LAK ΔSCF on r²SCAN geometries run on W(110)/a-Al2O3/W(110), O atom (bonded to 3 Al at 1.85 to 1.86 Å; 4.0 Å into the amorphous Al2O3 from the electrode's outer plane) in a stack (remark: atoms' shifts narrowly missed their lab check; one small model of the interface; the stack has a lower, rebuilt form; the shift's zero is unsure by a few tenths of an eV) finished: O 1s core-electron binding energy shift (ΔCEBE), zeroed at the mean for amorphous Al2O3 lying 3 to 5.5 Å from the metal = -0.11 eV
DFT-LDA run on anatase TiO2 with 2 Sc for Ti and 1 W for Ti in 8 formula units, lowest arrangement found, stress-free, space group Cm, the ideal anatase cell's axes a ≤ b (remark: the same calculation in PBEsol on the r2SCAN+rVV10 structure missed its lab check) finished: a-axis high-frequency permittivity ε∞ = 6.13, b-axis optical permittivity = 5.98, ε∞ (E ∥ c) = 5.57
ωB97M-V/SMD//B3LYP-D4 with no outer waters run on [Fe(C2H7NO)(H2O)4]2+ (solvent: water), octahedral, quintet, ligand bound by 1 alcohol OH and 1 amine N, protonated at coordinated alcohol O; ligand, in any protonation state: ethanolamine finished: HOMO energy = -8.815 eV, lowest virtual orbital energy εL (possibly a diffuse state) = 0.426 eV, continuum-model energy of solvation = -852.5 kJ mol⁻¹, dipole moment about the center of mass = 2.10 D
rev-vdW-DF2//r²SCAN+rVV10 run on amorphous Al2O3 with 7.2 OH per 100 Å² of surface, reaction SiMe3Cl → SiC3H9* + Cl* (SiMe3Cl = chlorotrimethylsilane), 1.11 nm² periodic slab model (remark: r2SCAN+rVV10 missed its lab check on barriers; one patch of a glass that a learned potential made; the slab has a lower form) finished: energy barrier with respect to the adsorbed state = 0.78 eV, apparent activation energy relative to the separated reactants = 0.12 eV
r²SCAN run on bromellite (beryllium oxide), pair made of a vacant Be site and H in an interstitial position, charge -1, atom: O with 3 Be at 1.56 to 1.57 Å, 1.8 Å from the defect finished: ground-state q_Bader(O) = -1.69 e, Bader charge difference Δq of O (defective minus pristine crystal) = 0.03 e
transition-state theory on r²SCAN+rVV10 run on normal-density amorphous SiO2 generated by bond switching, reaction Si-O + HF → Si-F + H-O of one molecule with one Si-O bond, a single typical 1.61 Å bond between the attacked Si (bound to 4 O) and the leaving O (bound to 2 Si, bond angle 141°) (remark: not checked against measurements; the glass is a bond-switching model; the highest of 2 saddles; no tunnelling or back reaction) finished: common logarithm of the preexponential factor A in s⁻¹ (T = 900 °C, zero-point contribution included) = 12.0
ωB97M-V//ωB97X-D3(BJ) run on gaseous As(SH)3, name: tris(sulfanyl)arsine finished: cation relaxation energy (E_relaxed − E_neutral geometry) = -0.25 eV
a mean-field microkinetic model on optB88-vdW//rev-vdW-DF2 (worse than guessing on published processes) run on Ru(TMM)(CO)3/O2 thermal ALD of Ru on Ru(0001) with an added CH3OH step after each O2 pulse, doses: 10 Pa for 2 s then 100 Pa for 10 s then 100 Pa for 10 s, with 5 s purges, tmm: trimethylenemethane (remark: this model missed its lab check; the model has no sink for the precursor's carbon, so any that stays limits growth; no sign that the precursor is stable) finished: upper temperature limit of the ALD window (scanned from 50 to 400 °C) = 325 °C
r²SCAN+rVV10 run on chlorine-covered silicon (001)-2×1 surface containing rebonded SB steps, reaction GeH4(g) + Cl* → H* + GeH3Cl(g) (exchange with a surface group; the two bonds swap partners) at a surface Si atom that is rebonded to a step, 4.73 nm² simulation cell (remark: not checked against measurements) finished: ΔE_ads before reaction (negative if bound) = -0.25 eV, reaction energy after desorption of the gaseous product, relative to the separated reactants = 0.24 eV, energy of the adsorbed products relative to the separated reactants, before desorption = 0.10 eV, ΔE_des of the gaseous product = 0.14 eV
B2GP-PLYP-D3(BJ)//ωB97X-D3(BJ) run on gas-phase dissociative ionization e⁻ + HfH(NMe2)3 → Hf(NMe2)3 + H⁺ + 2 e⁻ (remark: not checked against measurements) finished: thermochemical threshold at 0 K = 17.08 eV
LDA on r²SCAN+rVV10 geometries run on O vacancy at the 180° domain wall on (100) in polar orthorhombic (Pca2₁) HfO2, with the tetragonal pattern reversed and the polar layers in register, charge 0, defect at (0.25, 0.75, 0.25) of the non-polar parent's cell, 3-fold O site, one defect per 51 Å² of wall (remark: not checked against measurements; the wall slides freely from some places) finished: domain-wall binding energy of the defect (positive = bound) = 0.331 eV
r²SCAN run on In-substituted Al0.67Sc0.33N in the rocksalt structure (In cation-site fraction 4.17%), cell and ions relaxed to zero stress, single Al30Sc16In2N48 SQS cell (remark: not checked against measurements) finished: unit-cell parameter a = 4.248 Å